First-principles data

compound; symmetry; case; theory; remark; result
one F atom replacing one O atom in amorphous In-Ga oxide (In:Ga atomic ratio 1:5); -; at an O site with original bond lengths of 1.84 and 1.87 Å (Ga–O) and 2.09 Å (In–O); r²SCAN; "a learned potential made the glass; not checked against measurements; one site in one model; includes a lasting rearrangement of the glass"; Fermi level, counted upwards from the conduction band minimum, at which the ion takes two electrons and parts into a neutral O vacancy and a distant ion (charge +1) 0.79 eV
F penetration into Mo(111); -; 9.7 F/nm² adlayer (5/cell), weakest-bound atom, subsurface ≤ 2.15 Å deep → 2.15–4.3 Å deep, most stable site of each range, rest on the surface; RPBE on rescaled rev-vdW-DF2 geometries; "not checked against measurements; metastable, as a structure with another adatom moved lies lower"; overall energy barrier without zero-point correction 0.38 eV
α-cristobalite SiO₂(101) slab bearing 4.9 single silanols (≡Si-OH) per square nanometer of surface; -; band of the antisymmetric N-C stretch of CH3 bonded to N (3 modes per cell) at the reacting site after the step La-O-H* + Hf(NMe2)4 → La-O-Hf(NMe2)3* + HNMe2 (earlier: LaCp3 binds at O-H and loses Cp as CpH, then H2O replaces the grafted group's Cp with OH, releasing CpH (twice)), 1.6 nm² supercell; rev-vdW-DF2; "not checked against measurements; other bonds also changed, which the equation doesn't show; the product may have lower forms"; IR intensity per cell with the field normal to the surface 32 km/mol
reaction Ru(CH3C(CH)CHC(CH2)CH3)* → Ru* + CH3C(CH)CHC(CH2)CH3* on Ru(10-15) precovered with 13.3 O per nm²; -; 1.35 nm² surface supercell; rev-vdW-DF2; "the layer rearranges into a higher form than its reference, and a lower one may exist; the search may have missed a lower arrangement of the layer"; "breaking Ru-C bond distance at the TS 2.35 Å; ν‡ (magnitude of the imaginary frequency, fixed slab) 52 cm-1; q_Bader(ads) at the TS 0.58 e; E_ZPE(TS) − E_ZPE(IS) -0.08 eV"
bare W(110); -; "band of the C-C stretch of CH3 bonded to C (mixed with the rock of CH3 bonded to C; skeletal bend at S bonded to C and three W; one mode per cell) at the reacting site after the step EtSH → SEt* + H* (EtSH dissociates at a bond to H), 1.1 nm² cell"; GGA-PBEsol; "not checked against measurements; the product may have lower forms"; IR intensity per cell with the field normal to the surface 0.5 km/mol
amorphous gallium zinc oxide with an atomic Ga:Zn ratio of 1:5; -; O atom (bonded to 2 Ga and 2 Zn at 1.86 to 2.17 Å), sample 6, generated by quenching, no defect introduced; r²SCAN with semicore states; "such values missed their lab check; a learned potential made the glass"; ¹⁷O NMR quadrupolar coupling parameter C_Q 3.74 MHz
Si(111), with one Cl on each top Si atom; -; "etch step (*Si)2SiCl2 + Cl(g) → (*Si)SiCl3 + *Si• (Cl• breaking the Si-Si back bond; once the site has reacted with 1 Cl2), 1.15 nm² cell"; HSE06-D3(BJ)//r²SCAN+rVV10; "this method missed its lab check on barriers; an adsorbed atom starts beneath the surface; includes the strain of a crowded layer; its electronic state is in doubt; other bonds change too; semilocal DFT tends to lower or remove radicals' barriers"; reverse barrier 2.36 eV
wurtzite AlN; P63mc; Ag on Al's site, charge 0, spin 1, about C1 symmetry, nucleus: N with 3 Al at 1.88 Å and 1 Ag at 2.17 Å, 3.42 Å from the atom with the most spin; HSE; -; "smallest-magnitude principal value of the ¹⁴N hyperfine tensor -0.09 MHz; ¹⁴N principal hyperfine coupling constant (middle by magnitude) 1.06 MHz; largest-magnitude principal value of the ¹⁴N hyperfine tensor 31.4 MHz; core spin-polarisation contribution to the ¹⁴N Fermi contact term -10.8 MHz"
Al(C₂H₅)₂Cl* → Al(C₂H₅)₂* + Cl* on the Al-terminated Ni₂Al₃(10-11) surface; -; -; rev-vdW-DF2; this method missed its lab check; "ETS − EIS, with the adsorbed reactant as initial state 0.24 eV; apparent activation barrier, referenced to the gas-phase reactant -1.60 eV"
amorphous In-Ga-Zn oxide (In:Ga:Zn = 1:4:1); -; "O atom (bonded to 3 Ga; 3.55 Å from the defect) at an O vacancy (charge +2; the missing O was bonded to 2 Ga and 1 Zn; nearest metals Ga at 2.2 Å, Zn at 2.5 Å, Ga at 2.9 Å, Ga at 3.0 Å and Ga at 3.2 Å)"; r²SCAN; "such values missed their lab check; a learned potential made the glass; includes a lasting rearrangement of the glass"; "¹⁷O NMR quadrupolar coupling parameter C_Q 5.54 MHz; EFG asymmetry parameter η 0.07"
amorphous HfO2 with 6.7 OH per nm²; -; "C atom (in C12H33HfN4; bonded to 3 H and C; one of 4 alike) of reacted Hf(NEtMe)4 (turned into C12H33HfN4 (with H from the slab, on O)), coverage 0.42 per nm²"; PBEsol ΔSCF on r²SCAN+rVV10 geometries; "its lab check passed, but had no case like this; one small patch, and a learned potential made the glass; other products may be lower"; C 1s binding energy (referenced to the vacuum level of the adsorbate-free surface, calibrated to one measured line) 289.37 eV
amorphous InGaZnO_x (In/Ga/Zn molar ratio 1/3/2); -; "Ga atom (bonded to 4 O; 3.61 Å from the defect) at an O vacancy (charge 0; the missing O was bonded to 1 In, 1 Ga and 2 Zn; nearest metals In at 1.5 Å, Zn at 1.8 Å, Ga at 2.0 Å, Zn at 2.5 Å and Ga at 3.6 Å)"; r²SCAN; "such values missed their lab check; a learned potential made the glass"; "⁷¹Ga quadrupole coupling C_Q (eQV_zz/h) -15.1 MHz; EFG asymmetry parameter η 0.61"
ZnO; -; point defect Mo_Zn, charge +3, spin 1/2, about Cs symmetry, nucleus: O with 1 Mo at 1.79 Å and 2 Zn at 2.13 to 2.14 Å, 1.79 Å from the atom with the most spin; HSE; -; PAW-sphere p spin population of the atom -0.026 electrons
aqueous H₃PO₄ etching of the Hf–O bond of Hf(OH)₃-OAl(OH)₂(H₂O) (cluster model of doped/mixed HfO₂); -; 3 additional explicit H₂O, etchant at 1 mol L⁻¹, path starting with binding of the new group at the metal center; r²SCAN-D4/SMD//B3LYP-D4; "this method missed its lab check; the metal has fewer neighbors than in many solids, so may react far more easily than its film; the metal may hold too few waters; ωB97M-V's barriers on metals are below measured ones; forms with a further bridge, which can be much lower, were left out"; "maximum Gibbs energy rise from the reactants or any minimum to a later transition state at 25 °C 34.4 kJ mol⁻¹; common logarithm of the transition-state theory (TST) rate per bond per second in 1 molar etchant at 25 °C 6.8"
clean β-Ga₂O₃(010) slab; -; "surface O atom (bonded to H and 2 Ga; level with the adsorbate-free surface's top heavy atom) beside the adsorbed product of the step NH3 → NH2* + H* (NH3 dissociates at a bond to H), adsorbate coverage of 0.73 per nm²"; HSE06 ΔSCF on r²SCAN+rVV10 geometries; "its lab check passed, but had no case like this; the surface is metastable, as it has a lower form; the product may have lower forms"; "O 1s binding energy (referenced to the vacuum level of the adsorbate-free surface, calibrated to one measured line) 538.59 eV; ΔBE(O 1s) vs. the substrate peak 2.30 eV"
hydroxylated alpha-Al₂O₃ (0001) surface with 15.3 bridging OH groups per square nanometre; -; "reaction O-H* + Ni(iPr-amd)2 → O-Ni(iPr-amd)* + HiPr-amd (first ligand exchange; iPr-amd = N,N'-diisopropylacetamidinato), surface cell area 1.37 nm²"; r²SCAN+rVV10; "this method missed its lab check on barriers; a higher saddle may lie on the way; a spin crossing wasn't calculated; crowded by its periodic images"; "transition-state energy relative to the adsorbed state 0.60 eV; relative energy of the transition state (zero = separated reactants) -0.88 eV; barrier for the back reaction of the adsorbed products 0.51 eV"
product-side complex on the gas-phase ligand-exchange pathway from GeH₄ + AlI₃ to GeH₃I + AlHI₂; -; multiplicity = 1; ωB97X-D3(BJ); -; "separation of the aluminum and hydrogen atoms between which the reaction forms a bond 1.58 Å; MBO of the Al–H bond that forms in the reaction 0.95"
bare Pd(111); -; ordered monolayer of the amine C12H27N (R-NH2 → RNH2*, R = dodecyl); r²SCAN+rVV10 on rev-vdW-DF2 geometries; "this kind of calculation missed its lab check; r2SCAN+rVV10's magnetism here may be an artefact"; molecular areal density of lowest energy per molecule (candidates 3.81, 4.36 and 5.09) 3.81 molecules/nm²
interstitial hydrogen near the interface between Si₂N₂O and Si(001); -; 5.6 Å from interface 1 into the Si, q = +1: bonded to 2 Si, q = -1: bonded to 1 Si; TASK; "one site in one model; its depth differs with its charge; the same calculation in HSE06 missed its lab check"; E(+1/-1) − EV, with EV of Si 0.63 eV
c-In₂O₃; -; Oᵢ-Oᵢ associate, charge -2, C1 symmetry, local vibrational mode: the 2nd highest of 5; PBEsol at r²SCAN's lattice; its lab check passed, but had no case like this; harmonic vibrational frequency (80-site supercell, single k-point) 695 cm-1
hexagonal BN; -; B_N-C_N associate, at the measured lattice, charge 0, spin 1/2, about C1 symmetry, nucleus: B with 3 B at 1.59 to 1.76 Å and 1 C at 1.87 Å, part of the defect and with the most spin; HSE; in a test radical the isotropic part was over 25% off the all-electron value; "isotropic ¹¹B hyperfine coupling constant 15.4 MHz; dipolar hyperfine coupling T of ¹¹B (A∥ = a_iso + 2T) 27.1 MHz"
reaction SiH₃CH₃* → CH₃* + SiH₃* on the Co/Si termination of CoSi(100) precovered by Cl at 8.5 per nm²; -; 1.17 nm² surface supercell; harmonic transition-state theory on rev-vdW-DF2; "this method missed its lab check on clean surfaces' barriers; the saddle has no imaginary mode on a rigid slab; the layer rearranges into a higher form than its reference, and a lower one may exist"; common logarithm of the reaction probability per surface collision from the gas phase at 300 °C, layer blocking not included -27.2
ordered Ga₀.₅Al₀.₅Sb; P-4m2, no. 115; point defect B_Al, ordered compound, μi set to the pure elements; r²SCAN+rVV10 with HSE06 band edges; not checked against measurements; "defect formation energy with EF halfway between the VBM and CBM 1.89 eV; thermodynamically stable charge state at EF = E_VBM + Eg/2 0.00 e"
amorphous InGaZnO_x (In/Ga/Zn molar ratio 1/2/1); -; "In atom (with a share of the trapped electrons; neighbours O at 2.14, 2.20, 2.25, 2.26 and 2.27 Å; nearest metal Ga at 2.81 Å; 2.0 Å from the defect) at an O vacancy with one H 3.9 Å away (charge -1; as H on metal; the missing O was bonded to 1 In, 2 Ga and 1 Zn; the metals nearest to the vacant site are Ga at 1.8 Å, In at 2.0 Å, In at 2.2 Å, Zn at 2.5 Å and In at 3.2 Å)"; LAK ΔSCF on r²SCAN geometries; "not checked against measurements; a learned potential made the glass; the structure isn't a minimum in HSE06; metals trap two of the electrons, and in HSE06 such forms are almost never as stable as charge +1; without the cell's charged background, about 0.2 eV higher per unit of positive charge"; In 3d core-level binding energy shift relative to the In average in the defect-free film -0.51 eV